Computed values

ordered Mg0.5Zn0.5O (R-3m)
functional: r²SCAN
Hill-averaged shear modulus G_H: 91.68 GPa
Hill-averaged Young's modulus: 234.9 GPa
structural energy difference relative to the Pmc21 form: -0.85 meV/atom